Within DFT-r2SCAN, MgCu2-type HfMo2 (r2SCAN structure) is found to have a Sharvin conductance per unit area through the (001) plane of 0.614 ×10¹⁵ S/m², a Sharvin conductance per unit area through the (110) plane of 0.621 ×10¹⁵ S/m² and a Sharvin conductance per unit area through the (111) plane of 0.607 ×10¹⁵ S/m².
Hf3Sb [I-4] (r2SCAN structure) was studied in r2SCAN with spin–orbit coupling, where its Sharvin conductance per unit area through the (001) plane equals 0.206 ×10¹⁵ S/m², its Sharvin conductance per unit area through the (100) plane equals 0.130 ×10¹⁵ S/m², its Sharvin conductance per unit area through the (110) plane equals 0.134 ×10¹⁵ S/m², its Sharvin conductance per unit area through the (101) plane equals 0.197 ×10¹⁵ S/m² and its Sharvin conductance per unit area through the (111) plane equals 0.191 ×10¹⁵ S/m².
CrB-type zirconium monosilicide (r2SCAN structure, axes c < a < b) was studied in DFT-HSE06, where its Sharvin conductance per unit area through the (111) plane equals 0.305 ×10¹⁵ S/m².
Within RPBE, CaNi2P2 [I4/mmm] (remark: not checked against measurements) is found to have a Sharvin conductance per unit area through the (001) plane of 0.651 ×10¹⁵ S/m², a Sharvin conductance per unit area through the (100) plane of 0.551 ×10¹⁵ S/m², a Sharvin conductance per unit area through the (110) plane of 0.555 ×10¹⁵ S/m², a Sharvin conductance per unit area through the (101) plane of 0.572 ×10¹⁵ S/m², a Sharvin conductance per unit area through the (111) plane of 0.560 ×10¹⁵ S/m² and a mean ballistic G/A, averaged over all planes of 0.594 ×10¹⁵ S/m².
Heusler LuCu2In [Fm-3m] (r2SCAN structure) was studied in r2SCAN with spin–orbit coupling, where its Sharvin conductance per unit area through the (001) plane equals 0.525 ×10¹⁵ S/m², its Sharvin conductance per unit area through the (110) plane equals 0.533 ×10¹⁵ S/m² and its Sharvin conductance per unit area through the (111) plane equals 0.570 ×10¹⁵ S/m².
Within r2SCAN with spin–orbit coupling, ZrIrSn [P-62m] (r2SCAN structure) is found to have a Sharvin conductance per unit area through the (0001) plane of 0.357 ×10¹⁵ S/m², a Sharvin conductance per unit area through the (10-10) plane of 0.0368 ×10¹⁵ S/m², a Sharvin conductance per unit area through the (11-20) plane of 0.0367 ×10¹⁵ S/m² and a Sharvin conductance per unit area through the (10-11) plane of 0.309 ×10¹⁵ S/m².
Within TASK, lutetium monosilicide [Cmcm] (remark: not checked against measurements) is found to have a Sharvin conductance per unit area through the (001) plane of 0.758 ×10¹⁵ S/m², a Sharvin conductance per unit area through the (100) plane of 0.217 ×10¹⁵ S/m², a Sharvin conductance per unit area through the (010) plane of 0.293 ×10¹⁵ S/m², a Sharvin conductance per unit area through the (110) plane of 0.234 ×10¹⁵ S/m², a Sharvin conductance per unit area through the (101) plane of 0.582 ×10¹⁵ S/m² and a Sharvin conductance per unit area through the (011) plane of 0.716 ×10¹⁵ S/m².
Ti2InC MAX phase (r2SCAN structure) was studied in DFT-HSE06, where its Sharvin conductance per unit area through the (0001) plane equals 0.134 ×10¹⁵ S/m², its Sharvin conductance per unit area through the (10-10) plane equals 0.464 ×10¹⁵ S/m², its Sharvin conductance per unit area through the (11-20) plane equals 0.435 ×10¹⁵ S/m² and its Sharvin conductance per unit area through the (10-11) plane equals 0.459 ×10¹⁵ S/m².
Pt2Ga3 [P-3m1] (r2SCAN structure) was studied in DFT-PBEsol, where its Sharvin conductance per unit area through the (0001) plane equals 0.329 ×10¹⁵ S/m², its Sharvin conductance per unit area through the (10-10) plane equals 0.486 ×10¹⁵ S/m², its Sharvin conductance per unit area through the (11-20) plane equals 0.472 ×10¹⁵ S/m² and its Sharvin conductance per unit area through the (10-11) plane equals 0.451 ×10¹⁵ S/m².
Within DFT-r2SCAN, NaPd3Si2 [Imm2] (r2SCAN structure, axes c < a < b) is found to have a Sharvin conductance per unit area through the (001) plane of 0.252 ×10¹⁵ S/m², a Sharvin conductance per unit area through the (100) plane of 0.222 ×10¹⁵ S/m², a Sharvin conductance per unit area through the (010) plane of 0.267 ×10¹⁵ S/m², a Sharvin conductance per unit area through the (110) plane of 0.255 ×10¹⁵ S/m², a Sharvin conductance per unit area through the (101) plane of 0.256 ×10¹⁵ S/m² and a Sharvin conductance per unit area through the (011) plane of 0.260 ×10¹⁵ S/m².
Within DFT-r2SCAN, Y3AlC3 [Pmma] (r2SCAN structure, axes b < a < c) (remark: without dispersion, so weakly bound layers or chains may lie too far apart) is found to have a Sharvin conductance per unit area through the (001) plane of 0.193 ×10¹⁵ S/m², a Sharvin conductance per unit area through the (100) plane of 0.313 ×10¹⁵ S/m², a Sharvin conductance per unit area through the (010) plane of 0.325 ×10¹⁵ S/m², a Sharvin conductance per unit area through the (110) plane of 0.361 ×10¹⁵ S/m², a Sharvin conductance per unit area through the (101) plane of 0.295 ×10¹⁵ S/m² and a Sharvin conductance per unit area through the (011) plane of 0.315 ×10¹⁵ S/m².
Heusler YAg2In (r2SCAN structure) was studied in DFT-r2SCAN, where its Sharvin conductance per unit area through the (001) plane equals 0.446 ×10¹⁵ S/m², its Sharvin conductance per unit area through the (110) plane equals 0.446 ×10¹⁵ S/m² and its Sharvin conductance per unit area through the (111) plane equals 0.476 ×10¹⁵ S/m².
Within r2SCAN with spin–orbit coupling, YRhGe [Pnma] (r2SCAN structure, axes b < a < c) is found to have a Sharvin conductance per unit area through the (001) plane of 0.268 ×10¹⁵ S/m², a Sharvin conductance per unit area through the (100) plane of 0.276 ×10¹⁵ S/m², a Sharvin conductance per unit area through the (010) plane of 0.381 ×10¹⁵ S/m², a Sharvin conductance per unit area through the (110) plane of 0.360 ×10¹⁵ S/m², a Sharvin conductance per unit area through the (101) plane of 0.290 ×10¹⁵ S/m² and a Sharvin conductance per unit area through the (011) plane of 0.380 ×10¹⁵ S/m².
Zr5Sn3 [P63/mcm] (r2SCAN structure) was studied in DFT-r2SCAN, where its Sharvin conductance per unit area through the (0001) plane equals 0.317 ×10¹⁵ S/m², its Sharvin conductance per unit area through the (10-10) plane equals 0.211 ×10¹⁵ S/m², its Sharvin conductance per unit area through the (11-20) plane equals 0.214 ×10¹⁵ S/m² and its Sharvin conductance per unit area through the (10-11) plane equals 0.288 ×10¹⁵ S/m².
LiRuGa2 [Fm-3m] (r2SCAN structure) was studied in r2SCAN with spin–orbit coupling, where its Sharvin conductance per unit area through the (001) plane equals 0.849 ×10¹⁵ S/m², its Sharvin conductance per unit area through the (110) plane equals 0.848 ×10¹⁵ S/m² and its Sharvin conductance per unit area through the (111) plane equals 0.842 ×10¹⁵ S/m².
Within DFT-HSE06, LaPd [Cmcm] (r2SCAN structure, axes a < c < b) is found to have a Sharvin conductance per unit area through the (111) plane of 0.629 ×10¹⁵ S/m².
Within DFT-PBEsol, CaPdCd2 [Pnma] (r2SCAN structure, axes c < a < b) is found to have a Sharvin conductance per unit area through the (001) plane of 0.428 ×10¹⁵ S/m², a Sharvin conductance per unit area through the (100) plane of 0.452 ×10¹⁵ S/m², a Sharvin conductance per unit area through the (010) plane of 0.504 ×10¹⁵ S/m², a Sharvin conductance per unit area through the (110) plane of 0.488 ×10¹⁵ S/m², a Sharvin conductance per unit area through the (101) plane of 0.437 ×10¹⁵ S/m² and a Sharvin conductance per unit area through the (011) plane of 0.445 ×10¹⁵ S/m².
Ni2ZnGe [Fm-3m] was studied in TASK (remark: not checked against measurements), where its Sharvin conductance per unit area through the (001) plane equals 1.05 ×10¹⁵ S/m², its Sharvin conductance per unit area through the (110) plane equals 1.04 ×10¹⁵ S/m², its Sharvin conductance per unit area through the (111) plane equals 1.05 ×10¹⁵ S/m² and its mean ballistic G/A, averaged over all planes equals 1.04 ×10¹⁵ S/m².
La3MgBi5 [P63/mcm] (r2SCAN structure) was studied in DFT-r2SCAN (remark: without dispersion, so weakly bound layers or chains may lie too far apart), where its Sharvin conductance per unit area through the (0001) plane equals 0.280 ×10¹⁵ S/m², its Sharvin conductance per unit area through the (10-10) plane equals 0.203 ×10¹⁵ S/m², its Sharvin conductance per unit area through the (11-20) plane equals 0.206 ×10¹⁵ S/m² and its Sharvin conductance per unit area through the (10-11) plane equals 0.272 ×10¹⁵ S/m².
Within DFT-HSE06, AuBe [P213] (r2SCAN structure) is found to have a Sharvin conductance per unit area through the (001) plane of 0.534 ×10¹⁵ S/m², a Sharvin conductance per unit area through the (110) plane of 0.534 ×10¹⁵ S/m² and a Sharvin conductance per unit area through the (111) plane of 0.546 ×10¹⁵ S/m².
alpha-calcium was studied in RPBE (remark: not checked against measurements), where its Sharvin conductance per unit area through the (001) plane equals 0.634 ×10¹⁵ S/m², its Sharvin conductance per unit area through the (110) plane equals 0.587 ×10¹⁵ S/m², its Sharvin conductance per unit area through the (111) plane equals 0.581 ×10¹⁵ S/m² and its mean ballistic G/A, averaged over all planes equals 0.599 ×10¹⁵ S/m².
AuCu3-type YTl3 [Pm-3m] (r2SCAN structure) was studied in DFT-HSE06, where its Sharvin conductance per unit area through the (001) plane equals 0.643 ×10¹⁵ S/m², its Sharvin conductance per unit area through the (110) plane equals 0.650 ×10¹⁵ S/m² and its Sharvin conductance per unit area through the (111) plane equals 0.639 ×10¹⁵ S/m².
D022-TiGa3 (r2SCAN structure) was studied in DFT-r2SCAN, where its Sharvin conductance per unit area through the (001) plane equals 0.495 ×10¹⁵ S/m², its Sharvin conductance per unit area through the (100) plane equals 0.547 ×10¹⁵ S/m², its Sharvin conductance per unit area through the (110) plane equals 0.499 ×10¹⁵ S/m², its Sharvin conductance per unit area through the (101) plane equals 0.548 ×10¹⁵ S/m² and its Sharvin conductance per unit area through the (111) plane equals 0.504 ×10¹⁵ S/m².
Pb2BiAuTe2S3 [Pmmn] (r2SCAN structure, axes a < c < b) was studied in DFT-r2SCAN (remark: without dispersion, so weakly bound layers or chains may lie too far apart), where its Sharvin conductance per unit area through the (111) plane equals 0.104 ×10¹⁵ S/m².